First-principles data

ωB97X-D3(BJ) predicts that the transition state of the gas-phase protolysis NiCp2 + HBr → NiCpBr + CpH (triplet path) has a distance between the Ni and C atoms of the bond being broken of 2.13 Å, a bond order (Mayer) of the Ni–C bond undergoing cleavage of 1.27, a distance between the H and Br atoms of the bond being broken of 1.47 Å, a bond order (Mayer) of the H–Br bond undergoing cleavage of 0.83, a distance between the Ni and Br atoms of the bond being made of 3.02 Å and a Mayer bond order of the incipient Ni···Br bond of 0.18.

ωB97X-D3(BJ) gives the gas-phase protolysis Ni(CH2CHCH2)Cp + CH3CH2OH → Ni(CH2CHCH2)(CH3CH2O) + CpH a distance between the Ni and C atoms of the reacting bond in the first reactant of 2.08 Å, a Mayer bond order (MBO) of the reactive Ni–C bond in the first reactant of 1.74, a first reactant's Hirshfeld charge on nickel of 0.10 e, a r(H-O) for the reacting bond of reactant 2 of 0.96 Å and a MBO of the reacting H–O bond in reactant 2 of 0.98.